Computed values

compound  system  theory  remark  Hf 4f7/2 core-level binding energy (CLBE, from the surface's pre-adsorption vacuum level, aligned to one measured peak) [eV]
a-HfO2 (6.7 OH/nm²)  surface Hf atom (bonded to 7 O, and to F of the adsorbate; 4.4 Å below the adsorbate-free surface's top heavy atom; one of 2 alike) beside reacted ClF3 (split into ClF (with no bond to the surface) and 2 × F (on Hf)), at a coverage of 0.84/nm²  r²SCAN ΔSCF on r²SCAN+rVV10 geometries  its lab check passed, but had no case like this; one small patch, and a learned potential made the glass; its calibration, in a metal, may not carry over; other products may be lower; less sure for a transition metal in a compound  20.64